Relaxed structures from a DFT study of these cases:
- dicarbonyl(methylcyclopentadienyl)(nitrosyl)molybdenum adsorbed on a full inhibitor layer of acetic acid (bound by AcOH + OH* → C2H3O2* + H2O; 3.4 per nm²) on amorphous SiO2 with 4.1 OH per nm²
- the reaction [C2H3O2]* + Mo(MeCp)(CO)2(NO) → [C2H3O2]Mo(MeCp)(CO)(NO)* + CO (Mo(MeCp)(CO)2(NO) = dicarbonyl(methylcyclopentadienyl)(nitrosyl)molybdenum) at a full inhibitor layer of acetic acid (bound by AcOH + OH* → C2H3O2* + H2O; 3.4 per nm²) on amorphous SiO2 with 4.1 OH per nm²
- the reaction Mo(MeCp)(CO)2(NO) → Mo(MeCp)(CO)(NO)* + CO (Mo(MeCp)(CO)2(NO) = dicarbonyl(methylcyclopentadienyl)(nitrosyl)molybdenum) at a full inhibitor layer of acetic acid (bound by AcOH + OH* → C2H3O2* + H2O; 3.4 per nm²) on amorphous SiO2 with 4.1 OH per nm²
- the reaction O-H* + Mo(MeCp)(CO)2(NO) → O-Mo(CO)2(NO)* + MeCpH (Mo(MeCp)(CO)2(NO) = dicarbonyl(methylcyclopentadienyl)(nitrosyl)molybdenum) at a full inhibitor layer of acetic acid (bound by AcOH + OH* → C2H3O2* + H2O; 3.4 per nm²) on amorphous SiO2 with 4.1 OH per nm²
- dicarbonyl(methylcyclopentadienyl)(nitrosyl)molybdenum adsorbed on a full inhibitor layer of acetic acid (bound by AcOH + OH* → C2H3O2* + H2O; 3.4 per nm²), less one molecule per cell, on amorphous SiO2 with 4.1 OH per nm²
- the reaction O-H* + Mo(MeCp)(CO)2(NO) → O-Mo(CO)2(NO)* + MeCpH (Mo(MeCp)(CO)2(NO) = dicarbonyl(methylcyclopentadienyl)(nitrosyl)molybdenum) at a full inhibitor layer of acetic acid (bound by AcOH + OH* → C2H3O2* + H2O; 3.4 per nm²), less one molecule per cell, on amorphous SiO2 with 4.1 OH per nm²
- the reaction [C2H3O2]* + Mo(MeCp)(CO)2(NO) → [C2H3O2]Mo(MeCp)(CO)(NO)* + CO (Mo(MeCp)(CO)2(NO) = dicarbonyl(methylcyclopentadienyl)(nitrosyl)molybdenum) at a full inhibitor layer of acetic acid (bound by AcOH + OH* → C2H3O2* + H2O; 3.4 per nm²), less one molecule per cell, on amorphous SiO2 with 4.1 OH per nm²
- the reaction Mo(MeCp)(CO)2(NO) → Mo(MeCp)(CO)(NO)* + CO (Mo(MeCp)(CO)2(NO) = dicarbonyl(methylcyclopentadienyl)(nitrosyl)molybdenum) at a full inhibitor layer of acetic acid (bound by AcOH + OH* → C2H3O2* + H2O; 3.4 per nm²), less one molecule per cell, on amorphous SiO2 with 4.1 OH per nm²

They can include metastable forms and reference structures, such as a clean host or a free molecule. Learned potentials proposed many of the starting structures, and made any amorphous part.

A slab (C17H29MoNO67Si29), relaxed in r2SCAN+rVV10 with the first 34 atoms held:
144
Lattice="12.0481 0 0 -0.1842 12.0409 0 0 0 30" pbc="T T F"
H 6.495 8.504 6
H 1.397 2.37 6.221
H 5.891 4.253 6.189
H 11.44 11.547 6.235
O 0.269 11.591 6.618
O 0.771 2.226 6.933
O 8.161 3.645 7.092
H 10.633 4.226 7.212
Si 6.606 3.958 7.436
Si 6.571 8.685 7.449
Si 0.771 0.764 7.654
O 7.192 10.182 7.744
H 2.94 4.14 7.884
Si 9.444 3.98 8.027
O 5.941 2.668 8.148
O 7.549 7.546 8.092
O 5.076 8.57 8.086
O 2.237 0.405 8.21
O 6.488 5.182 8.481
O 9.145 0.083 8.704
O 11.695 0.874 8.784
O 9.067 5.368 8.81
O 3.884 10.753 8.875
O 9.703 2.679 8.951
Si 7.654 6.183 8.968
Si 7.948 10.878 9.001
Si 3.326 0.06 9.346
Si 10.2 1.178 9.301
Si 4.285 9.267 9.312
O 8.806 9.659 9.647
O 2.968 8.441 9.835
O 6.863 11.426 10.101
O 5.329 9.28 10.562
O 2.308 11.819 10.685
Si 3.005 4.298 9.328
O 3.004 5.892 9.47
O 4.472 1.163 9.659
Si 5.354 2.519 9.657
O 4.375 3.748 9.989
O 1.795 3.579 10.133
O 7.31 6.458 10.517
Si 2.84 7.024 10.582
O 6.539 2.638 10.769
O 10.335 1.106 10.908
Si 9.197 9.483 11.218
O 1.402 6.78 11.295
O 10.676 10.017 11.5
O 11.742 3.282 11.566
O 4.128 7.035 11.587
Si 1.315 3.313 11.662
O 9.013 7.969 11.735
Si 7.106 11.492 11.709
O 9.044 3.182 11.762
Si 10.46 2.377 11.921
Si 4.974 8.398 11.922
Si 7.6 2.465 11.974
Si 7.676 7.081 11.953
Si 1.993 0.291 12.131
O 7.914 0.883 12.08
O 8.174 10.368 12.093
O 1.971 1.924 12.21
O 0.296 11.837 12.306
O 6.411 7.943 12.518
O 1.746 4.575 12.611
O 5.863 11.29 12.733
Si 1.205 6.106 12.773
Si 11.411 10.637 12.8
O 4.009 9.25 12.893
O 7.998 5.921 13.019
O 2.742 11.591 13.224
O 10.73 1.842 13.419
O 11.74 6.076 13.387
O 0.223 9.397 13.369
O 7.056 2.867 13.454
O 1.94 7.237 13.693
O 10.322 11.275 13.853
H 5.221 5.249 14.022
Si 3.344 10.28 13.956
Si 1.138 8.496 14.355
Si 5.868 11.394 14.366
Si 10.229 0.723 14.452
Si 8.562 5.674 14.508
O 9.236 4.215 14.596
O 6.148 0.876 14.832
O 8.703 1.096 14.833
Si 7.333 1.964 14.783
Si 11.285 6.51 14.898
O 9.697 6.79 14.887
O 2.286 9.485 14.899
O 7.16 10.5 14.898
O 4.515 10.772 14.943
C 4.997 5.68 15.002
H 4.084 6.268 14.952
O 0.929 0.013 15.322
C 6.147 6.518 15.441
O 0.075 7.821 15.392
H 9.447 3.879 15.496
O 1.617 5.003 15.489
O 7.318 5.804 15.56
H 4.866 4.836 15.684
O 6.117 7.687 15.714
H 9.488 9.833 15.69
O 10.976 0.829 15.927
O 11.513 5.313 16.021
O 7.112 2.858 16.136
C 0.173 0.367 16.193
C 0.678 4.73 16.196
C 7.499 10.425 16.19
H 8.467 8.588 16.383
C 8.734 9.646 16.453
H 4.491 8.778 16.988
O 9.108 3.272 17.073
O 6.829 10.946 17.067
C 7.901 3.192 17.175
H 2.514 10.542 17.201
O 3.997 1.909 17.276
H 11.839 3.141 17.283
H 1.599 3.176 17.31
C 0.684 3.764 17.328
H 9.105 9.86 17.452
C 4.616 0.988 17.643
C 0.477 0.315 17.656
H 1.505 0.637 17.82
C 4.201 9.292 17.894
C 3.162 10.232 18.006
H 0.22 11.313 17.976
H 11.827 0.908 18.24
H 6.487 4.344 18.22
H 0.628 4.324 18.264
C 7.124 3.477 18.408
Mo 5.182 11.424 18.44
H 6.466 2.637 18.629
H 6.59 8.022 18.592
C 4.875 9.176 19.149
H 7.793 3.672 19.24
C 3.176 10.752 19.34
C 5.969 8.211 19.471
N 6.338 0.281 19.649
H 5.559 7.248 19.795
H 2.477 11.456 19.763
C 4.229 10.087 20.038
H 6.609 8.582 20.271
O 6.882 0.803 20.571
H 4.494 10.246 21.073

A slab (C16H27MoNO67Si29), relaxed in r2SCAN+rVV10 with the first 34 atoms held:
141
Lattice="12.0481 0 0 -0.1842 12.0409 0 0 0 27.5" pbc="T T F"
H 6.495 8.504 6
H 1.397 2.37 6.221
H 5.891 4.253 6.189
H 11.44 11.547 6.235
O 0.269 11.591 6.618
O 0.771 2.226 6.933
O 8.161 3.645 7.092
H 10.633 4.226 7.212
Si 6.606 3.958 7.436
Si 6.571 8.685 7.449
Si 0.771 0.764 7.654
O 7.192 10.182 7.743
H 2.94 4.14 7.884
Si 9.444 3.98 8.027
O 5.941 2.668 8.148
O 7.549 7.546 8.092
O 5.076 8.57 8.086
O 2.237 0.405 8.21
O 6.488 5.182 8.481
O 9.145 0.083 8.704
O 11.695 0.874 8.784
O 9.067 5.368 8.81
O 3.884 10.753 8.875
O 9.703 2.679 8.951
Si 7.654 6.183 8.968
Si 7.948 10.878 9
Si 3.326 0.06 9.347
Si 10.2 1.178 9.301
Si 4.285 9.267 9.312
O 8.806 9.659 9.647
O 2.968 8.441 9.835
O 6.863 11.426 10.101
O 5.329 9.28 10.562
O 2.308 11.819 10.685
Si 3.005 4.302 9.327
O 3.02 5.897 9.469
O 4.472 1.163 9.662
Si 5.352 2.52 9.655
O 4.369 3.745 9.989
O 1.79 3.594 10.135
O 7.315 6.457 10.523
Si 2.849 7.025 10.583
O 6.54 2.656 10.76
O 10.344 1.101 10.905
Si 9.193 9.483 11.22
O 1.412 6.771 11.294
O 10.677 10.014 11.494
O 11.744 3.282 11.573
O 4.129 7.047 11.595
O 9.055 3.184 11.742
Si 1.315 3.319 11.662
O 9.006 7.972 11.744
Si 7.104 11.495 11.71
Si 10.463 2.368 11.923
Si 4.971 8.413 11.929
Si 7.611 2.473 11.952
Si 7.667 7.082 11.964
Si 1.995 0.295 12.127
O 7.91 0.892 12.052
O 8.184 10.38 12.096
O 1.971 1.925 12.203
O 0.307 11.828 12.333
O 6.407 7.958 12.522
O 1.759 4.569 12.622
O 5.868 11.293 12.739
Si 1.227 6.105 12.774
Si 11.416 10.616 12.796
O 3.998 9.274 12.888
O 7.976 5.931 13.046
O 0.237 9.368 13.342
O 2.722 11.615 13.254
O 10.727 1.817 13.409
O 7.078 2.875 13.438
O 11.762 6.07 13.386
O 1.966 7.236 13.692
O 10.384 11.252 13.89
Si 3.349 10.297 13.966
H 5.324 6.215 14.106
H 5.568 4.481 14.198
Si 1.153 8.49 14.346
Si 5.878 11.411 14.379
Si 10.254 0.704 14.477
Si 8.562 5.678 14.525
O 9.245 4.214 14.55
Si 7.353 1.932 14.741
O 6.111 0.915 14.796
O 8.687 1.031 14.754
C 5.247 5.354 14.769
Si 11.298 6.497 14.893
O 9.714 6.782 14.888
O 2.267 9.516 14.9
O 7.151 10.514 14.918
O 4.508 10.81 14.948
H 4.219 5.224 15.099
H 9.533 3.873 15.417
O 0.094 7.805 15.387
O 1.656 5.065 15.551
O 7.441 5.86 15.694
O 5.449 8.207 15.72
H 9.387 9.593 15.83
O 11.046 0.828 15.882
O 11.523 5.27 15.996
C 6.135 5.539 15.954
O 7.241 2.816 16.124
C 0.692 4.703 16.183
C 7.523 10.536 16.23
H 8.123 8.516 16.393
H 10.636 1.449 16.498
C 8.558 9.508 16.534
H 0.607 2.659 16.65
N 4.945 8.437 16.761
O 9.301 2.921 17
O 7.041 11.315 17.014
O 5.792 5.434 17.101
H 1.732 7.147 17.131
C 8.094 2.87 17.163
C 0.692 3.606 17.191
H 8.901 9.622 17.559
H 1.646 3.599 17.714
H 0.621 9.626 17.664
O 3.525 11.706 17.811
H 11.905 3.689 17.881
C 3.781 10.599 17.991
C 2.155 7.327 18.107
H 3.663 5.688 18.306
Mo 4.1 8.675 18.336
C 7.401 2.893 18.473
H 6.719 3.747 18.481
H 6.796 1.989 18.563
C 3.161 6.539 18.739
C 0.734 9.412 18.727
C 1.808 8.403 18.967
H 11.823 9.036 19.093
H 0.943 10.349 19.243
H 8.119 2.961 19.284
C 5.797 9.122 19.252
O 6.789 9.338 19.795
C 3.446 7.131 19.994
C 2.613 8.281 20.139
H 4.164 6.772 20.715
H 2.574 8.935 20.997

A slab (C16H27MoNO67Si29), relaxed in r2SCAN+rVV10 with the first 34 atoms held:
141
Lattice="12.0481 0 0 -0.1842 12.0409 0 0 0 27.5" pbc="T T F"
H 6.495 8.504 6
H 1.397 2.37 6.221
H 5.891 4.253 6.189
H 11.44 11.547 6.235
O 0.269 11.591 6.618
O 0.771 2.226 6.933
O 8.161 3.645 7.092
H 10.633 4.226 7.212
Si 6.606 3.958 7.436
Si 6.571 8.685 7.449
Si 0.771 0.764 7.654
O 7.192 10.182 7.743
H 2.94 4.14 7.884
Si 9.444 3.98 8.027
O 5.941 2.668 8.148
O 7.549 7.546 8.092
O 5.076 8.57 8.086
O 2.237 0.405 8.21
O 6.488 5.182 8.481
O 9.145 0.083 8.704
O 11.695 0.874 8.784
O 9.067 5.368 8.81
O 3.884 10.753 8.875
O 9.703 2.679 8.951
Si 7.654 6.183 8.968
Si 7.948 10.878 9
Si 3.326 0.06 9.347
Si 10.2 1.178 9.301
Si 4.285 9.267 9.312
O 8.806 9.659 9.647
O 2.968 8.441 9.835
O 6.863 11.426 10.101
O 5.329 9.28 10.562
O 2.308 11.819 10.685
Si 3.003 4.296 9.327
O 3.015 5.892 9.458
O 4.473 1.162 9.661
Si 5.355 2.519 9.659
O 4.369 3.743 9.99
O 1.787 3.587 10.133
O 7.303 6.466 10.512
Si 2.85 7.019 10.571
O 6.535 2.651 10.773
O 10.344 1.107 10.906
Si 9.193 9.492 11.221
O 1.41 6.771 11.278
O 10.669 10.033 11.514
O 11.739 3.281 11.58
O 4.135 7.031 11.58
Si 1.311 3.311 11.662
O 9.014 7.974 11.732
Si 7.098 11.496 11.716
O 9.041 3.183 11.774
Si 10.454 2.368 11.93
Si 7.676 7.088 11.943
Si 4.976 8.395 11.919
O 7.922 0.886 12.047
Si 7.596 2.462 11.978
Si 2.002 0.29 12.133
O 8.166 10.369 12.096
O 1.97 1.92 12.204
O 0.318 11.819 12.356
O 6.411 7.944 12.52
O 1.758 4.568 12.614
Si 1.222 6.101 12.755
Si 11.408 10.623 12.823
O 5.87 11.319 12.763
O 4.002 9.252 12.876
O 8.001 5.917 12.997
O 2.741 11.6 13.244
O 10.72 1.827 13.42
O 11.756 6.066 13.365
O 0.203 9.36 13.38
O 7.036 2.84 13.461
O 1.957 7.229 13.678
H 5.407 5.21 13.823
Si 3.359 10.277 13.95
O 10.385 11.274 13.916
Si 1.147 8.475 14.354
Si 5.89 11.38 14.411
Si 10.237 0.726 14.499
Si 8.533 5.725 14.502
O 9.137 4.231 14.64
H 4.074 6.006 14.717
O 8.67 1.046 14.766
Si 7.329 1.937 14.791
C 5.059 5.557 14.8
O 6.132 0.865 14.905
Si 11.308 6.481 14.879
O 9.724 6.776 14.874
O 2.272 9.501 14.883
O 7.178 10.47 14.892
O 4.517 10.755 14.95
H 9.759 4.072 15.362
H 5.014 4.675 15.443
C 6.031 6.533 15.369
O 0.11 7.767 15.402
O 7.306 6.011 15.533
O 1.632 5.041 15.563
O 5.797 7.65 15.726
O 3.101 1.513 15.784
H 9.432 9.729 15.789
O 10.999 0.886 15.916
O 11.482 5.213 15.946
O 7.169 2.879 16.136
C 0.666 4.659 16.174
C 7.413 10.283 16.223
H 8.368 8.419 16.288
H 10.502 1.46 16.521
C 8.629 9.462 16.475
H 0.566 2.618 16.646
H 0.899 11.028 16.593
C 3.344 1.137 16.845
O 9.193 2.8 17.12
C 8.036 3.169 17.12
H 3.528 9.865 17.076
O 6.684 10.747 17.062
C 0.644 3.568 17.184
H 8.94 9.576 17.51
H 0.283 9.67 17.534
C 0.702 10.679 17.606
H 1.583 3.562 17.731
H 11.841 3.655 17.856
H 7.664 5.086 17.89
H -0.059 11.33 18.036
C 3.238 10.2 18.059
H 6.373 3.933 18.239
C 7.451 4.052 18.171
C 1.939 10.667 18.444
C 5.547 0.951 18.617
Mo 3.638 0.443 18.676
O 6.668 1.208 18.672
H 7.93 3.843 19.123
H 5.135 9.989 19.19
C 4.088 10.252 19.189
N 3.15 2.015 19.434
C 2.019 11.007 19.823
O 2.787 3.001 19.964
C 3.34 10.75 20.289
H 1.202 11.393 20.417
H 3.705 10.903 21.293

A slab (C16H27MoNO67Si29), relaxed in r2SCAN+rVV10 with the first 34 atoms held:
141
Lattice="12.0481 0 0 -0.1842 12.0409 0 0 0 27.5" pbc="T T F"
H 6.495 8.504 6
H 1.397 2.37 6.221
H 5.891 4.253 6.189
H 11.44 11.547 6.235
O 0.269 11.591 6.618
O 0.771 2.226 6.933
O 8.161 3.645 7.092
H 10.633 4.226 7.212
Si 6.606 3.958 7.436
Si 6.571 8.685 7.449
Si 0.771 0.764 7.654
O 7.192 10.182 7.743
H 2.94 4.14 7.884
Si 9.444 3.98 8.027
O 5.941 2.668 8.148
O 7.549 7.546 8.092
O 5.076 8.57 8.086
O 2.237 0.405 8.21
O 6.488 5.182 8.481
O 9.145 0.083 8.704
O 11.695 0.874 8.784
O 9.067 5.368 8.81
O 3.884 10.753 8.875
O 9.703 2.679 8.951
Si 7.654 6.183 8.968
Si 7.948 10.878 9
Si 3.326 0.06 9.347
Si 10.2 1.178 9.301
Si 4.285 9.267 9.312
O 8.806 9.659 9.647
O 2.968 8.441 9.835
O 6.863 11.426 10.101
O 5.329 9.28 10.562
O 2.308 11.819 10.685
Si 3 4.3 9.328
O 2.999 5.894 9.479
O 4.471 1.164 9.662
Si 5.351 2.522 9.656
O 4.369 3.748 9.987
O 1.79 3.58 10.131
O 7.313 6.458 10.523
Si 2.843 7.027 10.589
O 6.537 2.658 10.764
O 10.341 1.099 10.904
Si 9.197 9.481 11.218
O 1.412 6.788 11.316
O 10.684 10.005 11.488
O 11.743 3.28 11.572
O 4.131 7.046 11.594
O 9.054 3.183 11.742
Si 1.313 3.314 11.661
O 9.004 7.971 11.745
Si 7.107 11.493 11.71
Si 10.462 2.365 11.922
Si 4.97 8.412 11.927
Si 7.609 2.473 11.955
Si 7.665 7.084 11.964
Si 1.998 0.294 12.128
O 7.906 0.892 12.057
O 8.193 10.384 12.093
O 1.971 1.924 12.207
O 0.31 11.824 12.331
O 6.406 7.962 12.523
O 1.76 4.569 12.614
O 5.871 11.282 12.738
Si 1.227 6.1 12.788
Si 11.424 10.608 12.79
O 3.995 9.268 12.889
O 7.967 5.932 13.048
O 0.252 9.36 13.33
O 2.728 11.616 13.255
O 10.727 1.81 13.405
O 7.085 2.872 13.446
O 11.762 6.067 13.401
O 1.97 7.218 13.722
O 10.389 11.241 13.884
Si 3.352 10.297 13.966
H 5.598 4.586 14.144
H 5.276 6.311 14.198
Si 1.158 8.489 14.347
Si 5.887 11.397 14.378
Si 10.268 0.694 14.475
O 9.262 4.23 14.546
Si 8.565 5.686 14.524
Si 7.364 1.922 14.742
O 6.126 0.901 14.798
O 8.702 1.025 14.764
C 5.248 5.395 14.788
Si 11.288 6.514 14.899
O 9.705 6.804 14.875
O 2.272 9.516 14.901
O 7.169 10.504 14.906
O 4.517 10.797 14.947
H 4.231 5.196 15.118
H 9.521 3.87 15.416
O 0.089 7.821 15.389
O 1.593 4.94 15.525
O 7.451 5.854 15.703
H 9.417 9.633 15.804
O 11.081 0.804 15.867
O 5.521 8.253 15.879
O 11.498 5.325 16.044
C 6.147 5.536 15.97
O 7.253 2.804 16.128
C 0.643 4.708 16.234
C 7.524 10.512 16.223
H 8.196 8.521 16.396
H 10.727 1.46 16.479
C 8.601 9.528 16.52
N 4.944 8.484 16.88
O 9.321 2.941 16.976
O 6.993 11.249 17.016
O 5.814 5.407 17.117
H 1.742 7.067 17.109
C 8.117 2.864 17.155
H 1.353 2.977 17.236
C 0.643 3.784 17.404
H 8.953 9.663 17.539
H 11.693 3.409 17.614
H 0.454 9.455 17.643
O 3.199 11.659 17.682
C 3.533 10.588 17.933
C 2.128 7.258 18.099
H 0.978 4.359 18.272
H 3.726 5.708 18.32
Mo 3.985 8.713 18.389
C 7.445 2.85 18.476
H 6.718 3.664 18.498
H 6.895 1.911 18.572
C 3.165 6.527 18.749
C 0.565 9.245 18.706
C 1.693 8.3 18.962
H 11.675 8.808 19.058
H 0.709 10.19 19.23
H 8.173 2.953 19.275
C 5.569 9.348 19.396
C 3.382 7.12 20.016
O 6.489 9.674 20.005
C 2.475 8.216 20.151
H 4.1 6.796 20.754
H 2.375 8.858 21.013

A slab (C8H20O64Si29), relaxed in r2SCAN+rVV10 with the first 34 atoms held:
121
Lattice="12.0481 0 0 -0.1842 12.0409 0 0 0 27.5" pbc="T T F"
H 6.495 8.504 6
H 1.397 2.37 6.221
H 5.891 4.253 6.189
H 11.44 11.547 6.235
O 0.269 11.591 6.618
O 0.771 2.226 6.933
O 8.161 3.645 7.092
H 10.633 4.226 7.212
Si 6.606 3.958 7.436
Si 6.571 8.685 7.449
Si 0.771 0.764 7.654
O 7.192 10.182 7.743
H 2.94 4.14 7.884
Si 9.444 3.98 8.027
O 5.941 2.668 8.148
O 7.549 7.546 8.092
O 5.076 8.57 8.086
O 2.237 0.405 8.21
O 6.488 5.182 8.481
O 9.145 0.083 8.704
O 11.695 0.874 8.784
O 9.067 5.368 8.81
O 3.884 10.753 8.875
O 9.703 2.679 8.951
Si 7.654 6.183 8.968
Si 7.948 10.878 9
Si 3.326 0.06 9.347
Si 10.2 1.178 9.301
Si 4.285 9.267 9.312
O 8.806 9.659 9.647
O 2.968 8.441 9.835
O 6.863 11.426 10.101
O 5.329 9.28 10.562
O 2.308 11.819 10.685
Si 3 4.297 9.326
O 3.006 5.892 9.468
O 4.471 1.164 9.663
Si 5.351 2.522 9.655
O 4.368 3.747 9.988
O 1.789 3.576 10.128
O 7.315 6.459 10.522
Si 2.845 7.023 10.58
O 6.538 2.661 10.759
O 10.339 1.102 10.905
Si 9.201 9.485 11.218
O 1.411 6.778 11.296
O 10.685 10.014 11.494
O 11.742 3.28 11.569
O 4.133 7.039 11.585
Si 1.313 3.312 11.658
O 9.008 7.974 11.743
Si 7.106 11.49 11.712
O 9.047 3.181 11.758
Si 10.459 2.369 11.924
Si 4.971 8.405 11.92
Si 7.599 2.473 11.96
Si 7.67 7.085 11.962
Si 2.005 0.291 12.133
O 7.898 0.892 12.052
O 8.194 10.383 12.095
O 1.97 1.921 12.208
O 0.323 11.815 12.352
O 6.407 7.96 12.522
O 1.763 4.569 12.605
Si 1.227 6.102 12.775
Si 11.417 10.61 12.805
O 5.881 11.269 12.752
O 3.999 9.256 12.889
O 7.974 5.936 13.047
O 2.75 11.617 13.255
O 10.734 1.819 13.409
O 7.044 2.867 13.441
O 11.762 6.064 13.382
O 0.22 9.357 13.364
O 1.966 7.233 13.692
O 10.376 11.257 13.884
Si 3.354 10.285 13.965
H 5.612 4.793 14.078
H 5.175 6.48 14.273
Si 1.15 8.48 14.359
Si 5.89 11.383 14.392
Si 10.246 0.709 14.473
Si 8.558 5.698 14.531
O 9.202 4.219 14.571
O 8.676 1.041 14.732
Si 7.332 1.928 14.744
O 6.107 0.887 14.812
C 5.22 5.52 14.791
Si 11.307 6.487 14.894
O 9.724 6.784 14.883
O 2.267 9.513 14.894
O 7.151 10.483 14.949
O 4.529 10.752 14.957
H 4.223 5.237 15.119
H 9.502 3.877 15.433
O 0.104 7.786 15.401
O 1.632 5.001 15.473
O 7.438 5.936 15.693
H 9.446 9.574 15.716
O 11.023 0.827 15.885
O 11.518 5.252 15.989
C 6.124 5.648 15.972
O 7.209 2.814 16.127
C 0.685 4.667 16.144
C 7.644 10.576 16.222
H 8.216 8.545 16.42
H 10.601 1.438 16.505
C 8.675 9.534 16.487
H 0.592 2.631 16.641
O 9.274 2.917 16.994
O 7.262 11.415 16.995
O 5.788 5.562 17.119
C 8.067 2.898 17.16
C 0.7 3.584 17.167
H 9.107 9.679 17.472
H 1.667 3.577 17.666
H 11.931 3.684 17.877
H 6.737 3.893 18.442
C 7.382 3.01 18.47
H 6.738 2.139 18.606
H 8.108 3.085 19.272

A slab (C8H20O64Si29), relaxed in r2SCAN+rVV10 with the first 34 atoms held:
121
Lattice="12.0481 0 0 -0.1842 12.0409 0 0 0 27.5" pbc="T T F"
H 6.495 8.504 6
H 1.397 2.37 6.221
H 5.891 4.253 6.189
H 11.44 11.547 6.235
O 0.269 11.591 6.618
O 0.771 2.226 6.933
O 8.161 3.645 7.092
H 10.633 4.226 7.212
Si 6.606 3.958 7.436
Si 6.571 8.685 7.449
Si 0.771 0.764 7.654
O 7.192 10.182 7.743
H 2.94 4.14 7.884
Si 9.444 3.98 8.027
O 5.941 2.668 8.148
O 7.549 7.546 8.092
O 5.076 8.57 8.086
O 2.237 0.405 8.21
O 6.488 5.182 8.481
O 9.145 0.083 8.704
O 11.695 0.874 8.784
O 9.067 5.368 8.81
O 3.884 10.753 8.875
O 9.703 2.679 8.951
Si 7.654 6.183 8.968
Si 7.948 10.878 9
Si 3.326 0.06 9.347
Si 10.2 1.178 9.301
Si 4.285 9.267 9.312
O 8.806 9.659 9.647
O 2.968 8.441 9.835
O 6.863 11.426 10.101
O 5.329 9.28 10.562
O 2.308 11.819 10.685
Si 3.005 4.295 9.327
O 3.015 5.891 9.451
O 4.468 1.163 9.658
Si 5.352 2.517 9.656
O 4.372 3.746 9.987
O 1.795 3.596 10.146
O 7.309 6.46 10.516
Si 2.859 7.019 10.563
O 6.524 2.632 10.775
O 10.318 1.096 10.906
Si 9.2 9.487 11.218
O 1.407 6.798 11.254
O 11.714 3.273 11.522
O 10.674 10.031 11.52
O 4.14 7.023 11.571
Si 1.281 3.309 11.659
O 9.018 7.972 11.729
Si 7.099 11.48 11.713
O 9.014 3.181 11.753
Si 10.429 2.376 11.908
Si 4.982 8.386 11.917
Si 7.577 2.457 11.986
Si 7.687 7.075 11.951
Si 1.996 0.285 12.136
O 7.889 0.876 12.091
O 8.179 10.368 12.094
O 1.949 1.921 12.21
O 0.314 11.816 12.369
O 6.417 7.936 12.52
O 1.665 4.581 12.627
Si 1.149 6.127 12.707
O 5.864 11.238 12.738
Si 11.383 10.638 12.841
O 3.988 9.224 12.878
O 8.06 5.911 12.997
O 11.664 6.175 13.265
O 2.74 11.591 13.252
O 10.698 1.874 13.402
O 0.171 9.374 13.418
O 7.033 2.847 13.467
O 1.899 7.18 13.708
O 10.336 11.309 13.899
Si 3.347 10.255 13.954
Si 1.111 8.464 14.368
Si 5.893 11.34 14.377
Si 10.284 0.779 14.511
Si 8.49 5.732 14.535
O 6.145 0.833 14.809
Si 7.328 1.928 14.783
O 8.994 4.232 14.774
Si 11.288 6.456 14.833
O 8.72 1.109 14.858
O 2.266 9.466 14.884
O 7.181 10.45 14.91
O 4.532 10.707 14.945
O 9.707 6.744 14.951
O 7.137 6.243 15.35
O 0.076 7.74 15.41
O 11.757 5.085 15.596
H 9.182 3.896 15.685
O 11.206 0.864 15.819
H 8.648 8.662 16.029
H 9.625 10.105 16.003
H 11.415 1.724 16.221
O 7.058 2.775 16.173
C 7.554 10.483 16.222
C 8.759 9.645 16.485
H 4.895 6.495 16.635
C 7.012 6.317 16.689
H 5.747 8.022 16.706
C 11.69 4.541 16.84
O 11.979 3.384 16.988
O 6.952 11.133 17.039
C 5.747 7.001 17.094
O 9.042 3.12 17.156
C 7.854 2.892 17.254
O 7.849 5.874 17.441
H 8.931 9.565 17.555
H 10.184 5.711 17.747
C 11.238 5.468 17.918
H 11.807 6.399 17.887
H 5.652 7.013 18.175
C 7.121 2.724 18.535
H 6.215 3.329 18.519
H 6.811 1.679 18.615
H 11.336 4.986 18.886
H 7.756 2.997 19.372
